Within r²SCAN, CsRbCd2Sb2 [P4mm] is found to have a lattice constant a of 4.943 Å and a lattice constant c of 8.853 Å.

AlGa4NP4 [P1] was studied in GFN1-xTB (tight binding), where its shear modulus (Hill average) equals 40.31 GPa, its Young's modulus (Hill average) equals 101.8 GPa, its highest zone-centre vibration of the computed cell equals 434.3 cm⁻¹, its energy of mixing from Al5NP4 and Ga5NP4 in the I-4 structure equals -36.55 meV/atom, its Poisson's ratio (Hill average) equals 0.263 and its Vickers hardness (empirical estimate) equals 6.086 GPa.

the Rh6CoPt2(100) surface [C2/m] (t_film = 16.2 Å) was studied in GGA-PBEsol, where its magnetic moment equals 0.32 μB per atom.

Within SevenNet-0 (machine-learned potential), Sr4Li4Cu3AgO8 [Pm] is found to have a shear modulus (Hill average) of 18.30 GPa, a Young's modulus (Hill average) of 49.80 GPa, a highest zone-centre vibration of the computed cell of 719.3 cm⁻¹, an energy of mixing from SrLiCuO2 and SrLiAgO2 in the P-4m2 structure of -2.079 meV/atom, a Poisson's ratio (Hill average) of 0.361 and a longitudinal speed of sound in a polycrystal of 4.322 km/s.

the ordered InP0.5Sb0.5(001) surface [P2_1/m] (t_film = 10.8 Å) was studied in MS0, where its density of states within about 0.2 eV of the Fermi level equals 0.378 states/eV per atom.

A Ba atom occupying a Sr lattice site (12-fold site) in Sr9In3O2 [P-3m1] (1 of 18 replaced) was studied in r2SCAN+SOC (remark: doubtful: it includes the strain energy of another functional's geometry), where its substitution energy equals 0.10 eV.

The (100) surface of YGeS [I4/mmm] (3.7 Å film) was studied in r²SCAN, where its surface energy equals 0.83 J/m².

An As atom occupying a S lattice site in CdHg2SSe2 [Cm] (1 of 6 replaced) was studied in HISS, where its calculated widest gap near the Fermi level equals 0.565 eV, its calculated gap between filled and empty levels equals 0.565 eV and its largest spin moment on one atom equals 0.387 μB.

Within MACE-MPA-0 (machine-learned potential), MnGa3 [P4_2/mnm] is found to have a bulk modulus of 85 GPa.

Within GGA-PBEsol, a neutral Ag interstitial in BaSr2Ag6 [P6/mmm] (27-site supercell, all Δμ = 0 relative to the elemental phases) is found to have a formation energy of 0.48 eV.

Within r²SCAN, a neutral Cu interstitial in Cu6BiO8 [Fm-3m] (30-atom cell, from the pure elements) is found to have a formation energy of 1.96 eV.

Within DFT-LDA, the (010) surface of SrPdNiGa5 [Imm2] (14.2 Å film) is found to have a work function of 3.89 eV.

Ge substituting for Co in Mn2CoAl [F-43m] (1 in 8) was studied in MS0 (remark: doubtful: it includes the strain energy of another functional's geometry), where its substitution energy equals 0.96 eV.

Within GGA-PBEsol, Ba4HfZrO8 [Cmmm] is found to have a hole mass (harmonic mean over directions) of 1.483 m_e and an energy of mixing from Ba2ZrO4 and Ba2HfO4 in the I4/mmm structure of -0.127 meV/atom.

Within HSE, the Sr2OTe(110) surface [Cmcm] (t_film = 8.1 Å) is found to have a calculated band gap of 2.92 eV.

BSiGeP [P-4] was studied in PET-OMat-S (machine-learned potential), where its volume equals 16.2 Å³ per atom.